Simulation summary

1. Mo (space group Im-3m), solute Sb on the (110) surface, unreconstructed, with the step along [1-11], on the vicinal (5 4 -1) surface with terraces 11.5 Å wide, one Sb per 8.1 Å of step, with Sb in place of a top-layer Mo atom in the terrace's middle: GGA-PBEsol height relative to the unrelaxed terrace 0.42 Å, nearest Sb–Mo separation 2.82 Å
2. Al (space group Fm-3m), adsorbed atomic C on the (111) surface, unreconstructed, with the B step (close-packed, with a triangular microfacet), on the vicinal (332) surface with terraces 13.1 Å wide, one C per 8.5 Å of step, with C in the terrace's middle, bonded to 4 Al of the terrace: GGA-PBEsol height relative to the unrelaxed terrace 0.57 Å, nearest C–Al separation 1.89 Å
3. Ir (space group Fm-3m), solute Cu on the (111) surface, unreconstructed, with the B step (close-packed, with a triangular microfacet), on the vicinal (332) surface with terraces 12.5 Å wide, one Cu per 8.1 Å of step, with Cu as an adatom on the terrace, in an fcc hollow: GGA-PBEsol height relative to the unrelaxed terrace 1.85 Å, nearest Cu–Ir separation 2.49 Å